First-principles data

| Compound | Symmetry | Case | Method | Result |
|---|---|---|---|---|
| YNb3O6 | P-62m | temperature: 600 | Boltzmann equation in r²SCAN | average κL (r2SCAN, 600 K) 14.5 W/(m K) |
| thorium orthosilicate | P2₁/c | temperature: 600 | Boltzmann equation in r²SCAN | average κL (r2SCAN, 600 K) 2.2 W/(m K); lowest directional κL at 600 K (r2SCAN, phonon BTE) 1.96 W/(m K); r2SCAN Boltzmann-transport lattice thermal conductivity anisotropy (highest/lowest direction) at 600 K 1.31; average phonon linewidth-to-frequency ratio at 600 K from the Boltzmann transport equation with r2SCAN 3.9 %; off-diagonal fraction κOD/κL at 600 K (BTE, r2SCAN) 27 % |
| rhombohedral lanthanum aluminum oxide | R3̄c | - | Boltzmann equation in r²SCAN | average κL (r2SCAN, 600 K) 5.5 W/(m K) |
| xenotime yttrium orthophosphate | - | - | Boltzmann equation in r²SCAN | average κL (r2SCAN, 600 K) 8.3 W/(m K) |
| ZrGeO4 | I41/a | - | Boltzmann equation in r²SCAN | average κL (r2SCAN, 600 K) 6.7 W/(m K) |